Simulation summary

TaPtS4 (P2/m), lattice fixed to that of TaPtSe4 / optB86b-vdW / theoretical band-gap energy 0.0 eV